Within RPA@r2SCAN, CsI2Cl in R-3m is found to have a mixing energy relative to CsCl3 and CsI3 in the R-3m structure of 131.9 meV atom⁻¹.